Computed values

formula & method & remark & computed E_g [eV] & E_HO − E_VBM(bulk) [eV] & lowest empty level referenced to the bulk CBM [eV] \\
\hline
Σ67 (337)[1-10] symmetric tilt grain boundary in diamond-cubic Si & HSE & from thin grains and few k-points, so it can be tenths of an eV off; a lower structure may exist; may depend on the cell's size & 1.33 & -0.14 & 0.05 \\